DFT results

Fe5Co2Ni (P42/mmc)
functional: SOGGA11
net magnetic moment μ: 2.1 μ_B/atom

MoPb₂Ti₃ (Cmmm, No. 65)
functional: DFT-HSE06
bulk modulus B: 132 GPa